Computed values

| compound | space group | functional | minimum distance from Ga to any other atom [Å] |
|---|---|---|---|
| ordered In0.5Ga0.5Se | #8 | rev-vdW-DF2 | 2.468 |
| β-gallium oxide | #12 | PBE | 1.858 |